First-principles data

- rock-salt AlN doped with 16.7 at.% Sc (cation basis), fully relaxed, single Al40Sc8N48 SQS: HSE06 on r2SCAN+rVV10 geometries (remark: the same calculation in r2SCAN+rVV10 missed its lab check) energy above the wurtzite phase 223.4 meV per formula unit
- clean (11-20) surface of InN, reaction Zn (adatom) + In (top layer) → Zn (top layer) + In (adatom) (an adatom's exchange into the top layer), surface cell area 1.40 nm²: r2SCAN+rVV10 (remark: not checked against measurements) E_a 1.21 eV, reverse barrier height E_b,rev 1.64 eV
- decomposition of surface-bound CH3C(CH2)C(CH2)CH2 to surface-bound CH3C(CH)C(CH2)CH2 and hydrogen adatom on Ru(10-15): RPBE//rev-vdW-DF2 (remark: not checked against measurements) surface reaction energy ΔE, each adsorbate in its own cell -0.06 eV
- clean Rh(111) surface, surface Rh atom (bonded to 9 Rh, and to C of the adsorbate; level with the adsorbate-free surface's top heavy atom; one of 3 alike) beside reacted ZnMe2 (split into CH3Zn (on Rh) and CH3 (on Rh)), 1.01 nm⁻² coverage: r2SCAN ΔSCF on r2SCAN+rVV10 geometries (remark: its lab check passed, but had no case like this; other products may be lower) Rh 3d5/2 core-electron binding energy (CEBE) from E_F on a scale anchored to one measured line 306.96 eV, Rh 3d5/2 BE shift from the substrate signal -0.26 eV, Rh 3d5/2 BE shift from the substrate line (initial-state part only) -0.32 eV, ΔBE_final(Rh 3d5/2) vs. substrate peak 0.06 eV
- InGaZnO4 (amorphous, 6.9 surface OH per nm²), C atom (in C6H17N2OZr; bonded to 2 H, N and C; one of 2 alike) of the adsorbed product of the step O-Zr(NEtMe)3* + H2O → O-Zr(NEtMe)2(OH)* + HNEtMe (earlier: Zr(NEtMe)4 binds at O-H and loses NEtMe as HNEtMe), 0.86 nm⁻² coverage: PBEsol ΔSCF on r2SCAN+rVV10 geometries (remark: not checked against measurements; one small patch, and a learned potential made the glass; the surface is metastable, as it has a lower form; the product may have lower forms) core-level C 1s binding-energy shift (relative to C bonded to 2 H, N and C in gaseous Zr(NEtMe)4) -0.29 eV
- silicon (Si), Al–N defect pair (AlSi–NSi), charge -1, spin 1/2, about Cs symmetry, nucleus: Si with 4 Si at 2.35 to 2.36 Å, 3.75 Å from the atom with the most spin, mean of 2 alike: PBEsol on HSE06 geometries (remark: the isotropic part lacks core polarization) ²⁹Si isotropic hyperfine coupling constant -29.5 MHz, ²⁹Si anisotropic hyperfine parameter b (with A∥ = a + 2b) -3.67 MHz
- molybdenum phosphide (MoP) (P-6m2), free-standing (10-10) nanofilm (thickness 0.84 nm), thickness: 6 atomic layers, termination: asymmetric (P on top), adsorbate: Cl (ordered, top side only), coverage: 9.7 atoms/nm²: DFT (r2SCAN) Cl height above the topmost atom of the film 2.04 Å, smallest Cl adatom–P nearest-neighbour separation 2.04 Å
- gas-phase reaction PbEt → Pb + Et: a collision-limit estimate on ωB97M-V//PBE0-D3(BJ) (remark: not checked against measurements; spin-orbit coupling is treated only roughly) upper bound on log10(k∞/s⁻¹) at 200 °C 2.4, upper bound on log10(k∞/s⁻¹) at 300 °C 4.7, upper bound on log10(k∞/s⁻¹) at 400 °C 6.3
- amorphous In-Ga-O with In:Ga = 1:1, Ga atom (bonded to 5 O; 3.18 Å from the defect) at an O vacancy (charge 0; the missing O was bonded to 1 In and 2 Ga; nearest metals Ga at 1.7 Å, Ga at 1.7 Å, In at 2.5 Å, In at 2.9 Å and Ga at 3.2 Å): DFT (r2SCAN) (remark: not checked against measurements; a learned potential made the glass; with the core hole its sign may differ) Ga 1s XPS binding energy shift (initial-state approximation) referenced to the mean of all Ga sites in the defect-free film -0.28 eV, Ga 1s binding energy shift in the initial-state approximation, relative to the same atom without the defect -0.06 eV
- amorphous indium gallium zinc oxide with an atomic ratio of In:Ga:Zn = 1:2:1, In atom (with a share of the trapped electrons; neighbours O at 2.14, 2.19, 2.41 and 2.44 Å; nearest metal Ga at 2.98 Å; 1.62 Å from the defect) at an O vacancy (charge 0; the missing O was bonded to 1 In and 2 Ga; nearest metals In at 1.6 Å, Ga at 1.7 Å, Ga at 2.9 Å, In at 3.1 Å and Zn at 3.4 Å): DFT (r2SCAN) (remark: not checked against measurements; a learned potential made the glass; includes a lasting rearrangement of the glass; with the core hole its sign may differ) In 1s XPS binding energy shift (initial-state approximation) referenced to the mean of all In sites in the defect-free film 0.13 eV, In 1s binding energy shift in the initial-state approximation, relative to the same atom without the defect -0.28 eV
- TiAl3 (I4/mmm), dissolved Ga, rich limits set by the pure elements or spontaneous vacancies, ignoring other compounds: optB86b-vdW on r2SCAN geometries (remark: the same calculation in r2SCAN missed its lab check; this route is in doubt) Ti-rich equilibrium activation enthalpy of diffusion via V_Al, with its most stable site as the zero of energy 2.67 eV, Al-rich equilibrium activation enthalpy of diffusion via V_Al, with its most stable site as the zero of energy 3.20 eV
- an interstitial O2 molecule in amorphous Ga-Zn oxide (Ga:Zn = 1:1), at a site beside a void where it rests at charge 0 as a triplet O2 molecule, with O bonded to no metal, and O bonded to no metal, Fermi level at the conduction band minimum, against O2 gas: DFT (r2SCAN) (remark: a learned potential made the glass; not checked against measurements, and a related check on crystals missed; without dispersion; one site in one model) formation energy in charge state 0 0.67 eV, formation energy in charge state -1 0.28 eV